PBE0@PBE gives a 2D sheet of S3 Se3 Sn2 Zr1 (Cm) (layer count 1) a theoretical E_gap of 1.9 eV.
DFT-HSE06 predicts that Cs2SnI6 (Fm-3m) has a theoretical E_gap of 0.7 eV.